formula & space group & case & functional & remark & result \\
\hline
intermetallic Mg$_{12}$Sc & I4/mmm & - & TASK & - & density of states within about 0.4 eV of the Fermi energy 0.382 states/eV per atom \\
intermetallic MnPt$_2$Al & P4/mmm & (110) surface, 4.0 Å thin film & DFT-PBEsol & not the ground state & magnetization M 1.10 μB per atom \\
scandium aluminum nitride Sc$_4$AlN$_3$ & P6$_3$/mmc & gallium atom occupying an aluminum lattice site, Ga doping level: 25% & BEEF-vdW & - & density of states within about 0.4 eV of the Fermi energy 0.260 states/eV per atom \\
AtBa$_2$FO & C2/m & - & DFT-r2SCAN & - & theoretical largest eigenvalue gap in the neighborhood of the Fermi level 3.495 eV; theoretical gap between the highest occupied and lowest unoccupied levels 3.495 eV \\
intermetallic Ag$_3$Zn$_2$Al$_6$ & R-3m & tin atom occupying a zinc lattice site, 1 of 8 replaced & DFT-r2SCAN & - & lattice parameter a 2.918 Å; lattice constant c 73.04 Å; ⟨d⟩ from the doped site to its 12 NNs 2.896 Å; change in cell volume per atom 1.731 % \\
barium tin oxide BaSn$_2$O$_3$ & Imma & (100) surface, 9.2 Å thin film & DFT-r2SCAN & - & E$_{vac}$ − E$_{VBM}$ 4.38 eV \\
La2Ag3Zn4In & P-4m2 & - & vdW-DF & - & density of states within about 0.4 eV of the Fermi energy 0.708 states/eV per atom \\
intermetallic AgCuNiSn & P2$_1$/m & - & DFT-r2SCAN & - & density of states within about 0.2 eV of the Fermi energy 0.387 states/eV per atom \\
zirconium niobium carbide Zr$_2$Nb$_2$C$_3$ & C2/m & (001) surface, 10.7 Å thin film & DFT-r2SCAN & - & density of states within about 0.2 eV of the Fermi energy 0.575 states/eV per atom \\
Ge$_8$Se$_7$Sn & Pm & mid pair & r2SCAN+rVV10 & doubtful & pair interaction energy E$_{int}$ (negative values indicate attraction) -0.330 eV \\
intermetallic NbNi & P4/mmm & (110) surface, 9.6 Å thin film & optB88-vdW & - & work function φ 4.36 eV \\
intermetallic Nb$_2$IrAl$_3$ & P6$_3$/mmc & - & DFT-r2SCAN & - & volume per atom 15.4 Å^3/atom \\